Computed values

compound; theory; remark; result
TiAl(101) [P4/mmm] contact on InGaO₃(0001) [P6₃/mmc]; r²SCAN+rVV10 with HSE06 band edges; this method failed a lab check: a barrier's change between two metals on one substrate; "n-SBH -0.16 eV; p-SBH 3.46 eV"
ScP on α-Ga2O3(0001); r2SCAN meta-GGA; -; specific interfacial energy -2.10 J/m^2
NbP(103) [I4₁md] contact on YOF(0001) [R-3m]; r²SCAN+rVV10 with HSE06 band edges; this method failed a lab check: a barrier's change between two metals on one substrate; "n-SBH 2.87 eV; p-SBH 3.79 eV"
Al with Zn in solid solution (850 K); r2SCAN meta-GGA; -; "ΔG_seg (bulk → GB) -0.163 eV; grain boundary segregation energy for the lowest-energy site -0.212 eV; solute misfit volume -1.002 Å³"